First-principles data

[hybrid DFT (HSE06)] CaCoGe [P4/nmm, #129]: N(E) within ~0.2 eV of EF = 0.418 states/eV per atom